Simulation summary

We ran LAK on r2SCAN geometries on an O atom (bonded to 4 In at 2.09 to 2.52 Å) in amorphous indium gallium oxide with an atomic In:Ga ratio of 2:1 (defect-free, quenched sample 3) (remark: such values missed their lab check; a learned potential made the glass) and found that its quadrupole coupling C_Q of ¹⁷O is 3.18 MHz.
When an O atom (bonded to 3 In and 1 Zn; 2.91 Å from the defect) at an O vacancy holding one H (charge -1; as H on metal; the missing O was bonded to 4 In; nearest metals In at 1.7 Å, In at 2.4 Å, In at 2.4 Å, In at 2.8 Å and Zn at 3.4 Å) in amorphous indium zinc oxide with an atomic In:Zn ratio of 5:1 is calculated with r2SCAN (remark: such values missed their lab check; a learned potential made the glass; metals trap two of the electrons, and in HSE06 such forms are almost never as stable as charge +1), the quadrupole coupling C_Q of ¹⁷O is -2.24 MHz and the field-gradient asymmetry η is 0.70.